DFT (PBEsol) run on calcium orthostannate (Ca2SnO4) (Pbam), at p = 12 GPa (remark: without LO-TO splitting) finished: highest optical phonon frequency at Γ = 643 cm^-1
SOGGA11 run on GaAlBAs3 (P3m1) (remark: doubtful: the gap is so narrow that the bands may be inverted) finished: direction-averaged hole mass m_h (harmonic mean) = 0.155 m_e
optB88-vdW run on ZrTi2VN4 (R3m) (remark: doubtful: it includes the strain energy of another functional's geometry) finished: enthalpy of formation = -1.72 eV/atom
PET-MAD-S 1.6 (machine-learned potential) run on CuAg7P4 (P-43m) finished: volume per atom = 18.0 A^3/atom
HSE06 hybrid DFT run on OsPdAs (F-43m) finished: lowest zone-center optical phonon frequency (negative if imaginary) = 202.3 cm^-1
MACE-MPA-0 (machine-learned potential) run on Li3Ta2BiO9 (P-3m1) finished: enthalpy of formation = -2.20 eV/atom
r²SCAN+D3(BJ) run on MgHe2TiF6 (Fm-3m) (remark: without LO-TO splitting) finished: highest optical phonon frequency at Γ = 679 cm^-1
DFT (PBEsol) run on LiScSSe (Cc) finished: enthalpy of formation = -1.49 eV/atom
PET-OMAD-S (machine-learned potential) run on In3AlPAs3 (R3m) finished: enthalpy of formation = -0.24 eV/atom
SCAN run on Au2MnGeSe4 (I-42m) finished: N(E) within ~0.4 eV of E_F = 0.142 states/eV per atom, spin polarisation of the electronic states near the Fermi level = 26.32 %, maximum atom-resolved spin moment = 4.369 μ_B
WC run on Cs2AuBr (R-3m) finished: electron band mass = 0.43 m_e
r2SCAN meta-GGA run on Zr4Al3 (P6/mmm) finished: phonon contribution to the basal-plane electrical resistivity at 300 K = 30.58 μΩ·cm, c-axis electron-phonon resistivity at 300 K = 15.31 μΩ·cm, λ = 0.301, electron MFP at 300 K = 8.092 nm [measured: resistivity = 105.6 μΩ cm (293 K)]
SevenNet-l3i5 (machine-learned potential) run on Nb3WO8 (Pm-3m), +1.6% axial strain in the [111] direction finished: lowest zone-center optical phonon frequency (negative if imaginary) = -199.0 cm^-1
DFT-LDA run on Li2InCl3 (Immm) finished: electron band mass = 0.57 m_e
HSE06+D3(BJ) run on orthorhombic silicon disulfide (Ibam), +1.8% [100]/[010] shear strain finished: calculated bandgap = 3.86 eV
DFT (PBEsol) run on Pd2P4S11O (P2) finished: S-wave velocity of the polycrystalline material = 1.969 km s⁻¹, Debye temperature (elastic) = 237.2 K
r2SCAN meta-GGA run on TiCuAl (Imma) finished: lowest zone-center optical phonon frequency (negative if imaginary) = 123.3 cm^-1
rVV10 run on BiSbSSe2 (P3m1) finished: volume per atom = 28.6 A^3/atom
HSE06 hybrid DFT run on YGaO2S (P4mm) (remark: doubtful) finished: direction-averaged hole mass m_h (harmonic mean) = 0.758 m_e
optPBE-vdW run on BaGaAlSe4 (P4/nbm) (remark: without LO-TO splitting) finished: highest optical phonon frequency at Γ = 375 cm^-1
HSE03 run on Hf2AlC MAX phase (P63/mmc) finished: lowest zone-center optical phonon frequency (negative if imaginary) = 54.33 cm^-1
rSCAN run on RuPt (P4/mmm), +6.75% [100]/[001] shear strain finished: N(E) within ~0.2 eV of E_F = 1.376 states/eV per atom, ⟨v_F⟩ = 4.846 10⁵ m/s
OFR2 run on SrSbAsO6 (P312), in the BaSbAsO6 lattice finished: calculated E_g^dir = 3.058 eV
HSE06 hybrid DFT run on CaGaAlSe2S2 (P21), -0.8% biaxial strain in the (010) plane finished: calculated E_g^dir = 2.337 eV